compound	symmetry	functional	formation enthalpy [eV per atom]	measured
InCl	Pm-3m	r2SCAN+rVV10	-0.95	InCl (P213): formation enthalpy = -186 kJ/mol (298 K)